DFT results

r2SCAN gives Ca7Mg5Te4O24 (space group P1) a net magnetic moment μ of 0.00 μB per atom.
PBEsol predicts that Ba6AuInN2 (space group Cm) has a net magnetic moment μ of 0.00 μB per atom.
r²SCAN+rVV10 gives PdS (space group P4$_2$/mmc, #131) a net magnetic moment μ of 0.00 μB per atom.
r2SCAN gives Ag4PbSI4 (space group P3m1) a net magnetic moment μ of 0.00 μB per atom.
r2SCAN gives ThIr$_3$P (space group I4mm, #107) a net magnetic moment μ of 0.00 μB per atom.
r2SCAN predicts that PbZr(PO$_4$)$_2$ (space group I$\bar{4}$m2, #119) has a net magnetic moment μ of 0.00 μB per atom.
r²SCAN+rVV10 gives NaAsH$_2$ (space group C2, #5) a net magnetic moment μ of 0.00 μB per atom.
r²SCAN+rVV10 predicts that RbLiHfSe$_3$ (space group Cmcm, #63) has a net magnetic moment μ of 0.00 μB per atom.
PBEsol gives La$_2$Mg (space group I4/mmm, #139) a net magnetic moment μ of 0.00 μB per atom.
r2SCAN gives ScRh$_2$Sn (space group Fm$\bar{3}$m, #225) a net magnetic moment μ of 0.19 μB per atom.
r2SCAN gives BaMgIn$_3$ (space group I$\bar{4}$m2, #119) a net magnetic moment μ of 0.00 μB per atom.
optB86b-vdW gives LiSnN (space group P63mc) a net magnetic moment μ of 0.00 μB per atom.
r2SCAN gives NaLiS$_2$ (space group P6$_3$/mmc, #194) a net magnetic moment μ of 0.00 μB per atom.
r2SCAN gives ScBe$_4$B (space group P6/mmm, #191) a net magnetic moment μ of 0.00 μB per atom.
r²SCAN+rVV10 gives AgBaLuSe$_3$ (space group Cmcm, #63) a net magnetic moment μ of 0.00 μB per atom.
r²SCAN+rVV10 predicts that Ca$_2$PI (space group R$\bar{3}$m, #166) has a net magnetic moment μ of 0.00 μB per atom.
r2SCAN gives cubic YHO (space group F$\bar{4}$3m, #216) a net magnetic moment μ of 0.00 μB per atom.
PBEsol predicts that ThPd$_2$Be$_2$ (space group I4/mmm, #139) has a net magnetic moment μ of 0.00 μB per atom.
r²SCAN+rVV10 gives LiSbTeO$_6$ (space group P312, #149) a net magnetic moment μ of 0.00 μB per atom.
r²SCAN+rVV10 predicts that Cs$_2$WO$_4$ (space group Pnma, #62) has a net magnetic moment μ of 0.00 μB per atom.
r²SCAN+rVV10 gives KBePO$_4$ (space group Pna2$_1$, #33) a net magnetic moment μ of 0.00 μB per atom.
r²SCAN+rVV10 predicts that Pb$_2$HgO$_2$I$_2$ (space group C2/m, #12) has a net magnetic moment μ of 0.00 μB per atom.
r2SCAN gives LaTaF$_8$ (space group P$\bar{4}$2m, #111) a net magnetic moment μ of 0.00 μB per atom.
r2SCAN predicts that Cu$_6$P (space group P4/mmm, #123) has a net magnetic moment μ of 0.00 μB per atom.